- adsorbed palladium cluster of 5 atoms on clean RuAl(110), most stable structure located, not reacted with the substrate: r²SCAN+rVV10 (remark: this method missed its lab check; the program warned about an electronic state; the slab's magnetism may be an artefact; this method wrongly makes the bulk metal magnetic) energy per atom relative to the bulk metal -0.02 eV
- cluster of 2 niobium atoms on the otherwise adsorbate-free (110) face of rutile TiO2, most stable structure located, not reacted with the substrate: rev-vdW-DF2 (remark: the same calculation in r2SCAN+rVV10 missed its lab check; rests on an intact structure that is metastable against reacting with the surface; its magnetic state differs between methods; depends on the slab's thickness) energy per atom relative to the bulk metal 1.69 eV
- a 4-atom Ta cluster on α-cristobalite SiO2(101) with 2.4 OSiMe3 and 2.4 OH per nm², lowest form found, unreacted with the surface: PBEsol (remark: the same calculation in r2SCAN+rVV10 missed its lab check; may include a change of the surface itself; an atom lies within the surface; rests on an intact structure that is metastable against reacting with the surface; the flat form isn't level) energy per atom relative to the bulk metal 3.74 eV, binding energy per atom against free atoms (positive if bound) 5.19 eV
- Ti_5 cluster on the clean m-HfO2(-111) surface, most stable structure located, not reacted with the substrate: PBEsol (remark: the same calculation in r2SCAN+rVV10 missed its lab check) energy per atom relative to the bulk metal 1.33 eV, binding energy per atom against free atoms (positive if bound) 4.50 eV
- 6-atom Re cluster on clean TiSi2(001) in the C54 structure, most stable structure located, not reacted with the substrate: PBEsol (remark: the same calculation in r2SCAN+rVV10 missed its lab check; rests on an intact structure that is metastable against reacting with the surface; the thin slab distorts; the surface is metastable, as it has a lower form) energy per atom relative to the bulk metal 1.50 eV, binding energy per atom against free atoms (positive if bound) 7.29 eV, energy to split into adsorbed clusters of 4 and 2 atoms 0.48 eV, energy to split into adsorbed clusters of 3 and 3 atoms 2.12 eV
- adsorbed palladium cluster of 2 atoms on clean InP(110), putative ground state, reactive adsorption included: PBEsol (remark: the same calculation in r2SCAN+rVV10 missed its lab check; an atom lies within the surface; it reacts with the surface, and a lower structure may well be missing) energy per atom relative to the bulk metal 0.25 eV, binding energy per atom against free atoms (positive if bound) 4.19 eV
- Co_2 on clean α-MoO3(010), most stable structure located, not reacted with the substrate: PBEsol (remark: the same calculation in r2SCAN+rVV10 missed its lab check; may include a change of the surface itself; an atom lies within the surface; a cluster changed between flat and heaped in this method; the flat form isn't level) energy per atom relative to the bulk metal 1.14 eV, binding energy per atom against free atoms (positive if bound) 4.68 eV
- Co_2 cluster on the clean m-WO3(001) surface, most stable structure located, not reacted with the substrate: PBEsol (remark: the same calculation in r2SCAN+rVV10 missed its lab check; an atom lies within the surface) energy per atom relative to the bulk metal 1.44 eV, binding energy per atom against free atoms (positive if bound) 4.38 eV
- a 2-atom Ni cluster on bare wurtzite ZnO(10-10), lowest form found, unreacted with the surface: rev-vdW-DF2 (remark: the same calculation in r2SCAN+rVV10 missed its lab check) energy per atom relative to the bulk metal 1.80 eV
- 3-atom W cluster on the bare, p(2×2)-reconstructed Si(100) surface with buckled dimers, most stable structure located, not reacted with the substrate: r²SCAN+rVV10 (remark: this method missed its lab check; may include a change of the surface itself; an atom lies within the surface; rests on an intact structure that is metastable against reacting with the surface) energy per atom relative to the bulk metal 2.23 eV, binding energy per atom against free atoms (positive if bound) 6.12 eV
- 4-atom Nb cluster on clean beta-phase Si3N4(0001), most stable structure located, not reacted with the substrate: PBEsol (remark: the same calculation in r2SCAN+rVV10 missed its lab check; an atom lies within the surface; the surface is metastable, as it has a lower form) energy per atom relative to the bulk metal 0.12 eV
- a 6-atom Rh cluster on bare monoclinic ZrO2(-111), lowest form found, unreacted with the surface: rev-vdW-DF2 (remark: the same calculation in r2SCAN+rVV10 missed its lab check) energy per atom relative to the bulk metal 1.86 eV, binding energy per atom against free atoms (positive if bound) 4.25 eV, energy to split into adsorbed clusters of 4 and 2 atoms 1.94 eV, energy to split into adsorbed clusters of 3 and 3 atoms 3.15 eV